First-principles data

r2SCAN+rVV10 with HSE06 band edges predicts that P63/mmc Co(0001) on Fm-3m MgO(100) (remark: this method failed a lab check: a barrier's change between two metals on one substrate) has a φBn of 3.56 eV and a φBp of 3.13 eV.
r2SCAN+rVV10 with HSE06 band edges gives hexagonal titanium (10-11) on tetragonal zinc gallium selenide (100) (remark: this method failed a lab check: a barrier's change between two metals on one substrate) a φBn of 0.802 eV and a φBp of 1.63 eV.
r2SCAN+rVV10 with HSE06 band edges gives P63mc AlN(10-10) on Cm InGa3N4(010) [wurtzite (11-20)] a valence band step from InGa3N4 to AlN of -0.743 eV and a conduction band step from InGa3N4 to AlN of 2.71 eV.
r2SCAN+rVV10 with HSE06 band edges predicts that a film of rhombohedral ZnPdF6 (0001) on rhombohedral alumina (0001), coincidence cell 2 has a valence band step from Al2O3 to ZnPdF6 of -2.11 eV and a conduction band step from Al2O3 to ZnPdF6 of -6.40 eV.
r2SCAN meta-GGA predicts that W2Ni3P (P63/mmc) has an enthalpy of formation of -0.2 eV/atom.
As measured, Cr (Im-3m) has a bulk modulus of 160.1 GPa (293 K). r2SCAN meta-GGA gives A15 chromium a bulk modulus B of 275 GPa.
r2SCAN+rVV10 with HSE06 band edges gives a film of cubic lithium sulfide (110) on tetragonal AlInP2 (112) [zincblende (110)], coincidence cell 4 a valence band step from AlInP2 to Li2S of -1.32 eV and a conduction band step from AlInP2 to Li2S of 0.819 eV.
r2SCAN+rVV10 gives a film of cubic HfMo2 (110) on orthorhombic yttrium orthoaluminate (001) (remark: this method failed a lab check: work of separation) a W_sep of 2.65 J/m².
r2SCAN+rVV10 gives a film of cubic Co2FeAl (111) on cubic magnesium oxide (100), coincidence cell 2 (remark: this method failed a lab check: work of separation) a W_sep of 1.02 J/m².
r2SCAN meta-GGA predicts that Au3Al deposited on amorphous hafnium oxide (remark: a learned potential made the glass; this method failed a lab check: effective work function on HfO₂) has a metal gate effective work function of 4.10 eV.
r2SCAN+rVV10 gives a film of hexagonal Zr3Al3C5 (0001) on cubic potassium telluride (111) (remark: this method failed a lab check: work of separation) a W_sep of 0.340 J/m².
r2SCAN+rVV10 with HSE06 band edges gives a film of cubic cesium chloride (110) on orthorhombic silver selenate (011) a valence band step from Ag2SeO4 to CsCl of -0.825 eV and a conduction band step from Ag2SeO4 to CsCl of 3.73 eV.